First-principles data

DFT-r2SCAN gives a freestanding sheet of TaWMoSe<sub>6</sub> [Cm, monoclinic] (2-layer stack) a vacuum work function of 5.50 eV.

rev-vdW-DF2 predicts that Hf<sub>3</sub>Cu(110) surface [P4/mmm, tetragonal] (slab thickness = 4.4 Å) has a vacuum work function of 4.09 eV.

DFT-r2SCAN gives a slab model of the (11-20) surface of La<sub>4</sub>N<sub>2</sub>O (ca. 9 Å thick, in the ordered crystal's own setting, outermost La sites occupied by Gd) (remark: doubtful: the cell isn't fully relaxed) a vacuum work function of 2.75 eV.

DFT-r2SCAN predicts that Sc<sub>3</sub>Rh<sub>2</sub>In<sub>3</sub>(10-10) surface [P-62m, hexagonal] (slab thickness = 12.8 Å) has a vacuum work function of 3.48 eV.

WC predicts that the (110) surface of AuSn [Pnma] (9.9 Å film) has a vacuum work function of 4.31 eV.

DFT-PBEsol predicts that the (11-20) surface of Ti4C2SbP [P-6m2] (6.3 Å film) has a vacuum work function of 4.05 eV.

DFT-r2SCAN gives Hf<sub>2</sub>AgCu(110) surface [P4mm, tetragonal] (slab thickness = 9.4 Å) a vacuum work function of 4.28 eV.

DFT-HSE06 gives a bismuth-on-tellurium substitution (next to 3 Hf) in a sheet of Hf<sub>2</sub>TiSe<sub>2</sub>Te<sub>4</sub> (substitution level 1/12) a vacuum work function of 5.07 eV.

DFT-r2SCAN predicts that the (0001) surface of rhombohedral Ni3Se2 [R32] (19.0 Å film) has a vacuum work function of 5.27 eV.

vdW-DF3-opt2 gives a slab model of the (110) surface of Y<sub>2</sub>ZnIn (about 8 Å thick, with cadmium in place of the outermost indium) a vacuum work function of 3.90 eV.

HISS predicts that the (100) surface of Hf2Zr3C5 [C2/m] (19.0 Å film) has a vacuum work function of 3.62 eV.

DFT (LDA) predicts that a freestanding sheet of SbSe<sub>2</sub> [R-3m, rhombohedral] (2-layer stack) (remark: doubtful: the result may have an error that comes from the set-up or the analysis) has a vacuum work function of 5.45 eV.

DFT-PBEsol gives FePt<sub>4</sub>Zn(101) surface [P4/mmm, tetragonal] (slab thickness = 10.6 Å) a vacuum work function of 4.98 eV.

DFT-HSE06 gives the (100) surface of NbFeNiGa [I-4m2] (3.8 Å film) a vacuum work function of 3.99 eV.

DFT (LDA) gives the (100) surface of CaLa2O2 [I4/mmm] (8.2 Å film) a vacuum work function of 2.52 eV.

DFT-r2SCAN gives a neutral tellurium vacancy defect in a sheet of ZrTeS<sub>4</sub> (36-site supercell) a vacuum work function of 6.55 eV.